monoclinic RaSnCl₅F (Cm); r2SCAN+SOC (remark: doubtful: the cell and its end members may not have kept one structure); alloy formation enthalpy from the R-3 parent compounds RaSnF₆ and RaSnCl₆ 3.033 meV/atom